DFT results

r2SCAN, static, by perturbation theory gives ferroelectric lithium metaniobate in #161 a static Kurtz–Perry coefficient d_KP of 13.49 pm/V and a maximum static SHG coefficient for parallel polarizations of 23.42 pm/V.
r2SCAN, static, by perturbation theory gives As₄Se₅ in #4 a static Kurtz–Perry coefficient d_KP of 11.49 pm/V and a maximum static SHG coefficient for parallel polarizations of 19.19 pm/V.